Computed values

* hexagonal VTiC2 (P63/mmc): SevenNet-l3i5 (machine-learned potential) C44 127.3 GPa, polycrystalline Poisson's ratio ν (Hill average) 0.304, longitudinal sound speed in the polycrystalline material 9.210 km s⁻¹, speed of sound (shear waves, polycrystal) 4.891 km s⁻¹, Debye temperature derived from elastic moduli 766.6 K
* Ba3FeSn2O9 (P-3m1): MACE-MPA-0 (machine-learned potential) C44 62.52 GPa, highest Gamma-point phonon wavenumber of the calculated cell 645.1 1/cm, polycrystalline Poisson's ratio ν (Hill average) 0.271, longitudinal sound speed in the polycrystalline material 5.625 km s⁻¹, speed of sound (shear waves, polycrystal) 3.151 km s⁻¹, Debye temperature derived from elastic moduli 430.5 K